Computed values

With PET-OMAD-S (machine-learned potential), we obtain for CGe3Pb2Si2 (Cm, no. 8) a bulk modulus of 62 GPa.

Calculations on Cs3F2Cl (P-3m1) with PET-MAD-S 1.6 (machine-learned potential) yield a bulk modulus of 21 GPa.

With PET-OMat-S (machine-learned potential), we obtain for IrNi3Pt5 (P31m, no. 157) a bulk modulus of 230 GPa.

Calculations on AuCs5O2Te (P4/mmm, no. 123) with GAM yield a bulk modulus of 16 GPa.

Calculations on CoNi4Pd (F-43m, no. 216) with DFT (PBEsol) yield a bulk modulus of 211 GPa.

Calculations on NSnZr2 (P63/mmc, no. 194) with DFT (PBEsol) yield a bulk modulus of 152 GPa.

Calculations on barium orthogermanate (Ama2, no. 40) with SevenNet-l3i5 (machine-learned potential) yield a bulk modulus of 62 GPa.

With DFT (PBEsol), we obtain for In3SnGe2Sb3 (R3) a bulk modulus of 45 GPa.